Computed values

## amorphous InGaZnO4, O atom (bonded to 2 In, 1 Ga and 1 Zn at 1.84 to 2.31 Å), defect-free, quenched sample 1
LAK on r2SCAN geometries results
remark: such values missed their lab check; a learned potential made the glass
¹⁷O quadrupole coupling constant (C_Q): 4.24 MHz